Simulation summary

| Compound | Symmetry | Method | Lowest optical phonon frequency at Γ (imaginary shown as negative) [cm^-1] | ⟨ε∞⟩ | Static refractive index n(0) averaged over directions |
|---|---|---|---|---|---|
| SnHf2SiO8 | P2/m | DFT (PBEsol) | -149.8 | 4.491 | 2.119 |